Formula; Case; Method; Remark; Result
glassy Ga2O3; "O atom (bonded to 3 Ga; 2.96 Å from the defect) (the lower in coupling of 2 such) at an O vacancy (charge 0; the missing O was bonded to 3 Ga; nearest metals Ga at 1.3 Å, Ga at 1.7 Å, Ga at 3.0 Å, Ga at 3.2 Å and Ga at 3.3 Å)"; DFT-r2SCAN; "such values missed their lab check; a learned potential made the glass; includes a lasting rearrangement of the glass"; "¹⁷O quadrupolar coupling constant C_Q 5.12 MHz; η (EFG) 0.51"
pair of neutral Si and Lu atoms in vacuum; lowest electronic state found; scalar-relativistic r2SCAN; -; "energy of the highest occupied orbital at an internuclear distance of 0.25 Å -3.73 eV; energy of the highest occupied orbital at an internuclear distance of 0.3 Å -4.16 eV; energy of the highest occupied orbital at an internuclear distance of 0.35 Å -4.31 eV; energy of the highest occupied orbital at an internuclear distance of 0.4 Å -4.52 eV; energy of the highest occupied orbital at an internuclear distance of 0.45 Å -4.19 eV; energy of the highest occupied orbital at an internuclear distance of 0.5 Å -3.86 eV"
F_O defect in a-In-Ga-O (In/Ga = 3/1); at an O site originally bonded to In at 2.13 Å, In at 2.21 Å, In at 2.31 Å, In at 2.64 Å; DFT-HSE06; "a learned potential made the glass; not checked against measurements; one site in one model"; "reaction energy ΔE for V_O (charge 0) + ½F2 → filled site (charge +1) with E_F at the conduction band minimum (negative if favourable) -5.34 eV; reaction energy ΔE for V_O (charge +2) + ½F2 → filled site (charge +1) with E_F at the conduction band minimum (negative if favourable) -4.13 eV"
4H-SiC; F_{C}-P_{Si} associate, 4H polytype, charge +1, spin 1/2, on the hexagonal site of Si and the quasi-cubic site of C, about C1 symmetry, nucleus: Si with 4 C at 1.88 to 1.90 Å, 2.96 Å from the atom with the most spin; DD-PBE0 on HSE06 geometries; -; atomic spin population (Voronoi partitioning) 0.026 electrons
gaseous AsOCl; name: chlorooxoarsenic; ωB97X-D3(BJ); -; "harmonic wavenumber of normal mode 1 of 3 in order of increasing frequency 258 cm-1; harmonic wavenumber of normal mode 2 of 3 in order of increasing frequency 411 cm-1; harmonic wavenumber of normal mode 3 of 3 in order of increasing frequency 1075 cm-1"
adsorbate-free Si(100) with buckled Si-Si dimers in a p(2×2) arrangement; "N atom (in C2H6N; bonded to 2 C, and to Si of the surface) of reacted Sn(NMe2)4 (split into C6H18N3Sn (on Si) and C2H6N (on Si)), coverage 0.85 per nm²"; r2SCAN on r2SCAN+rVV10 geometries; other products may be lower; "Bader effective charge of nitrogen in the ground state -1.57 e; atoms-in-molecules (AIM) charge on N with the core vacancy present and its charge counted -1.35 e; adsorbate's uptake of Bader electrons in response to core ionisation (overstates the charge transfer) 0.22"
B2 OsAl; -; r2SCAN with spin–orbit coupling; not checked against measurements; "specific Sharvin conductance, (001) plane 1.20 ×10¹⁵ S/m²; specific Sharvin conductance, (110) plane 1.24 ×10¹⁵ S/m²; specific Sharvin conductance, (111) plane 1.24 ×10¹⁵ S/m²; average Sharvin conductance per unit area over all plane orientations 1.23 ×10¹⁵ S/m²"
α-cristobalite SiO2(101) with 4.9 single silanols per nm²; "reaction O-Ru(C5H5)* + H2 → O-RuH* + CpH (co-reactant's ligand exchange; following O-H* + RuCp2 → O-Ru(C5H5)* + CpH; the grafted Ru is bonded to one O and one OH of the surface), 1.63 nm² cell"; transition-state theory on rev-vdW-DF2//r2SCAN+rVV10; "r2SCAN+rVV10 missed its lab check on barriers; a spin crossing wasn't calculated; the products lie above the transition state"; "log10 of the rate constant in s⁻¹ from the adsorbed state at 300 °C -0.3; log10 of the rate constant in s⁻¹ from the adsorbed state at 400 °C 1.6"
oxygen vacancy near the a-HfO2/a-InGa3Zn2O8 interface; 0.7 Å into the amorphous InGa3Zn2O8 from interface 1, at a site bonded to 1 Ga + 1 Hf + 1 Zn; DFT-r2SCAN; "one site in one model; a metastable level in HSE06; the glass itself may hold the carrier; includes a wider rearrangement of the stack; not converged with the cell's size; the same calculation in HSE06 missed its lab check"; defect level (+1/0) above E_V of a-InGa3Zn2O8 1.46 eV
aqueous conversion of [Mn(CH2N5)(H2O)5]⁺ (octahedral, sextet, ligand bound by 1 ring N) to [Mn(CH2N5)(H2O)4]⁺ (trigonal bipyramidal, sextet, ligand bound by 1 ring N); "balanced by liquid water; ligand, in any protonation state: 5-aminotetrazolate"; r2SCAN-D4/SMD//B3LYP-D4 with no outer waters; not checked against measurements; standard Gibbs free energy change at 25 °C 19.2 kJ mol⁻¹
OH-terminated amorphous HfO2 (6.7 OH nm⁻²); reaction AlMe2(OiPr) → AlMe(OiPr)* + Me* (AlMe2(OiPr) = isopropoxodimethylaluminium), 1.19 nm² cell; optB88-vdW//r2SCAN+rVV10; "r2SCAN+rVV10 missed its lab check on barriers; one patch of a glass that a learned potential made"; transition-state energy relative to the separated reactants -1.75 eV
In-Ga-Zn oxide (amorphous, 4:2:3 metal atomic ratio); O atom (neighbours Zn at 1.94 Å (which has 4 O), In at 2.05 Å (5 O), In at 2.16 Å (5 O)), defect-free, quenched sample 1; HSE06 ΔSCF on r2SCAN geometries; "not checked against measurements; a learned potential made the glass"; O 1s BE shift vs. mean O BE of the defect-free film -0.01 eV
2H-MoS2; Ag_{Mo}; DFT-HSE06; -; "Ag–S nearest-neighbour bond length for charge 0 2.47 Å; off-center distance of the Ag dopant, charge state 0 0.19 Å; Ag–S nearest-neighbour bond length for charge -1 2.46 Å; off-center distance of the Ag dopant, charge state -1 0.29 Å; Ag–S nearest-neighbour bond length for charge -2 2.49 Å; off-center distance of the Ag dopant, charge state -2 0.28 Å"
reaction Ru(Me-amd)2(CO)2* → Ru(CH3NC(CH3)NCH2)(Me-amd)(CO)2* + H* on Ru(0001) precovered with 5.0 O per nm²; 1.59 nm² cell, Me-amd: N,N'-dimethylacetamidinate; optB88-vdW//rev-vdW-DF2; the same calculation in rev-vdW-DF2 missed its lab check on clean surfaces' barriers; "activation barrier relative to the adsorbed reactant 0.85 eV; apparent activation barrier, referenced to the gas-phase reactant -2.07 eV; transition-state destabilization relative to the clean surface, both energies referenced to the gas (positive = less stable) 0.68 eV"
IrSi(011) (Si termination, axes b < a < c) with a CH3C adlayer; 1.57 nm² cell; rev-vdW-DF2; "not checked against measurements; the surface itself rearranges"; "mean energy of formation per adsorbate from CH4(g) and H2(g) at 3.8 per nm² 2.13 eV; mean energy of formation per adsorbate from CH4(g) and H2(g) at 5.1 per nm² 2.12 eV; mean energy of formation per adsorbate from CH4(g) and H2(g) at 6.4 per nm² 2.13 eV; mean energy of formation per adsorbate from CH4(g) and H2(g) at 7.6 per nm² 2.36 eV; mean energy of formation per adsorbate from CH4(g) and H2(g) at 8.9 per nm² 2.51 eV; mean energy of formation per adsorbate from CH4(g) and H2(g) at 9.5 per nm² 2.68 eV"
cubic diamond (C); Si_{C}-H_{i} associate, charge -1, C3v symmetry, atom: the defect's H, with 1 Si and 3 C as neighbours; DFT-r2SCAN; -; "largest eigenvalue of the on-site force-constant matrix (all other atoms held fixed) 27.5 eV/Å²; on-site force constant along the intermediate principal axis (all other atoms fixed) 12.9 eV/Å²; smallest eigenvalue of the on-site force-constant matrix with all other atoms held fixed 12.7 eV/Å²; harmonic zero-point energy difference (H minus D) 116 meV"
Si dangling bond (backed by one Ge, one O and one Si) near the interface of HfO2/SiO2 on Si0.75Ge0.25(001) strained to Si; 0.6 Å into the Si0.75Ge0.25 from interface 1, the upper (001) face of Si0.75Ge0.25 against SiO2, total charge 0, reaction: Si• + H2S → Si-SH + H; r2SCAN + harmonic transition-state theory; "one path at one site in one model; the released atom ends up bonded, not free; more than one step, with one saddle converged; only H's modes are counted, with one too many at the saddle; no tunnelling; not checked against measurements"; "k_H/k_D for the forward reaction at 125 °C 0.9; k_H/k_D for the forward reaction at 400 °C 0.9; reverse H/D kinetic isotope effect at 125 °C 0.6; reverse H/D kinetic isotope effect at 400 °C 0.7"
Pca2_1 ZrO2(111) ferroelectric capacitor with Si-terminated NiSi2(111) electrodes under short-circuit boundary conditions; 6 cation planes thick, fluorite-type NiSi2 strained to fit the film, abrupt single-domain model, polarization counted from cubic fluorite; r2SCAN+rVV10; "this method missed its lab check; the electrode is strained by up to 5.6%; includes any change in the interface's bonding"; "n-type SBH difference between polarization states (away from minus toward the electrode) -0.40 eV; thick-film-scaled ΔΦ_B for electrons (P away from electrode − P toward electrode) -0.33 eV; λ_eff -0.047 Å"
yttrium-doped wurtzite Zn0.67Mg0.33O (4.17% of the cation sites) with 2.08% compensating cation vacancies; stress-free, one quasi-random Zn29Mg16Y2O48 cell; DFT-HSE06; this method missed its lab check; calculated bandgap (counting any defect levels) 3.06 eV
aqueous oxidation of the Si-Si bond of Si(SiH3)(CH3)(OH)-SiH3 (a cluster model of silicon with carbon) by H2O2; 3 further explicit waters, etchant at 1 mol/L, multistep oxidation; PBE0-D3(BJ)/SMD//B3LYP-D4; "this method missed its lab check; the change with temperature is unreliable"; log₁₀(k_TST/s⁻¹) per bond (80 °C, [etchant] = 1 M) -4.6
Cl(ads) on Mo(110) predosed with Si to 14.3 atoms per nm²; 1.12 nm² cell; rev-vdW-DF2; -; minimum bond length from adsorbed-species chlorine to surface silicon 2.10 Å
substrate-free Hf0.5Zr0.5O2 film with a thickness of 2 cation layers, cut parallel to the (111) plane of the polar Pca21 crystal; polar axis c, Hf and Zr in alternate planes, 1×2 cell, with 1 × (O²⁻ added on the positive face and O²⁻ taken off on the negative face) per 91 Å² cell; r2SCAN+rVV10; not checked against measurements; E(parent bulk) − E(monoclinic P21/c bulk) 38.7 meV per cation
indium zinc oxide (amorphous, 2 In per 1 Zn); In atom (bonded to 5 O at 2.07 to 2.24 Å), defect-free, quenched sample 1; LAK on r2SCAN geometries; "such values missed their lab check, which had only other elements; a learned potential made the glass"; ¹¹⁵In nuclear quadrupole coupling constant (C_Q) -295 MHz
an isolated pair of neutral Tc and Cs atoms; lowest electronic state found, head-on collision, by centre-of-mass energy; scalar-relativistic PBE0; not checked against measurements; "minimum approach distance at an energy of 1 eV 2.179 Å; minimum approach distance at an energy of 3 eV 1.992 Å; minimum approach distance at an energy of 10 eV 1.765 Å; minimum approach distance at an energy of 30 eV 1.525 Å; minimum approach distance at an energy of 100 eV 1.240 Å; minimum approach distance at an energy of 300 eV 0.978 Å"